With HSE06, we obtain for antiperovskite Co3MgC a magnetic moment of 1.04 μB/atom.
Calculations on Hf4Al2SiGe3 [Cm, No. 8] with PET-OMAD-S (machine-learned potential) yield an E_f of -0.60 eV atom⁻¹.